Q: What does HSE06 give for H_i near the SiO2/4H-SiC(1-100) interface (on the a-SiO2 side, 1.7 Å from interface 1, bonds to O: 1 at charge +1, 1 at charge -1) (remark: one site in one model; its rebonding leaves an atom further out short of a bond; involves a charge that breaks a bond of the interface's own; the H stays a proton, with its electrons on the stack's own atoms; this method missed its lab check)?
A: The transition level above valence band of 4H-SiC (+1/0) is 1.08 eV, the transition level below conduction band of 4H-SiC (+1/0) is 2.06 eV, the transition level above valence band of amorphous SiO2 (+1/0) is 3.27 eV, the transition level below conduction band of amorphous SiO2 (+1/0) is 4.20 eV, the transition level above valence band of 4H-SiC (0/-1) is 1.96 eV and the transition level below conduction band of 4H-SiC (0/-1) is 1.18 eV.

Q: What does TASK give for a missing O atom with F added near the Al2O3/4H-SiC(0001) interface (0.8 Å inside the amorphous Al2O3 layer from interface 1, which it forms with the Si face ((0001)) of 4H-SiC) (remark: one site in one model; one charge is only metastable; the glass itself may hold the carrier; includes a wider rearrangement of the stack; the same calculation in HSE06 missed its lab check)?
A: The transition level above valence band of 4H-SiC (+1/0) is 3.74 eV.